Computed values

Task: estimate the r2SCAN+rVV10 result for SrNi2Ge2 (space group I4/mmm).
Answer: heat of formation -0.53 eV atom⁻¹